Simulation summary

Formula  Space group  Functional  Volume [Å³ per atom]
In3AsS3  Cm  PBEsol  27.5